Calculated properties

PBEsol gives MgGe2O5 [P-1] a static εr of 12.9. PET-OMAD-S (machine-learned potential) gives ordered Cs0.5Na0.5Br [P4/nmm] ((001) biaxial strain, ε = +0.75%) a volume per atom of 38.0 A^3/atom. r2SCAN gives SrZnSi [P-6m2] a single-crystal elastic constant C13 of 19.62 GPa, a single-crystal elastic constant C33 of 95.17 GPa, a single-crystal elastic constant C44 of 32.51 GPa, a Poisson's ratio (Hill) of 0.197, a longitudinal sound speed in the polycrystalline material of 5.140 km/s and a polycrystalline transverse sound velocity of 3.158 km/s. PET-OMat-S (machine-learned potential) predicts that Hf4MoSi3C8 [P3m1] has a formation energy from the elements of 0.02 eV per atom.